PBEsol run on tetragonal ZrSc₃In₂Al₂ (I4mm) finished: longitudinal speed of sound in a polycrystal = 5.369 km/s, transverse speed of sound in a polycrystal = 3.097 km/s, elastic Debye temperature = 376.4 K
MS0 run on trigonal SrYZn₂Si₂ (P3̄m1) finished: computed band gap = 0.0 eV
SevenNet-l3i5 (machine-learned potential) run on trigonal Mn₆N (P3̄1m), (0001)-plane biaxial strain: -0.8% finished: volume = 10 Å³/atom
PET-OMAD-S (machine-learned potential) run on In4N2PAs (I-4), +3% biaxial strain in the (001) plane, other dimensions held (remark: without LO-TO splitting) finished: highest zone-center phonon = 464 cm-1
PBEsol+SOC run on Au2CuSi (P4/mmm) (remark: doubtful: it includes the strain energy of another functional's geometry) finished: formation energy = 0.0 eV/atom
SevenNet-0 (machine-learned potential) run on orthorhombic HfNb₂WN₄ (Pmm2) finished: formation energy = -0.9 eV/atom
PBEsol run on monoclinic ordered Ba₀.₂₅Sr₀.₇₅ZnO₂ (Pm) finished: volume = 14 Å³/atom
r2SCAN+rVV10 run on NbReMo2Se8 (Pmm2), -1.5% biaxial strain in the (010) plane finished: lattice constant a = 3.319 Å, lattice constant b = 12.76 Å, lattice constant c = 5.702 Å, density = 7.581 g/cm³, mean distance to the nearest neighbour = 2.519 Å, shortest distance from Nb to its first shell of neighbours = 2.557 Å
rev-vdW-DF2 run on SrGa2S2Se2 (Cccm) (remark: doubtful: it includes the strain energy of another functional's geometry) finished: formation energy = -1.2 eV/atom
optB88-vdW run on orthorhombic MoIr₂ (Cmcm) finished: volume = 15 Å³/atom
HSE12s+SOC run on rhombohedral CaLaZr₂O₆ (R32) finished: computed band gap = 0.0 eV
r2SCAN run on orthorhombic WSi₃C₄ (Amm2), (001)-plane biaxial strain: -4.5% finished: volume = 11 Å³/atom